DFT results

Task: estimate the DFT-PBE result for a 2D sheet of CrCl3 (chromic chloride) (fixed CrBr3 cell).
Answer: calculated bandgap 1.4 eV

Task: estimate the DFT-PBE result for B2 MgLa (Pm-3m, no. 221).
Answer: length of lattice vector a 3.965 Å, density 4.347 g cm⁻³, mean NN distance 3.434 Å, shortest bond length from Mg to its first coordination sphere 3.434 Å and d_max from Mg to its first coordination shell 3.434 Å
Experimentally, it has a = 3.96 Å (CsCl type, 298 K).

Q: What does DFT-PBEsol give for Hf2PbSnO6 (Amm2, no. 38)?
A: The V/N is 14 A^3/atom.

Q: What does MACE-MPA-0 (machine-learned potential) give for SnSi2Ge3 (Imm2, no. 44) (uniaxially strained by -3% along [010])?
A: The V/N is 24 A^3/atom.

Task: estimate the DFT (LDA) result for ordered In0.5Ga0.25Al0.25Sb (Pmm2, no. 25) (uniaxially strained by +1% along [010]).
Answer: d_max from Sb to its first coordination shell 2.785 Å and mean transverse strain ε_trans -0.278 %

Task: estimate the PET-OMat-S (machine-learned potential) result for WSiC2 (P6_3mc, no. 186).
Answer: formation enthalpy 0.3 eV/atom

Q: What does DFT-PBEsol give for AgNO3 (lunar caustic) (R-3c, no. 167)?
A: The average DOS within approximately ±0.2 eV of the Fermi level is 1.047 states/eV per atom.

Q: What does DFT (r2SCAN) give for K2TaNbO6 (Fm-3m)?
A: The V/N is 13 A^3/atom.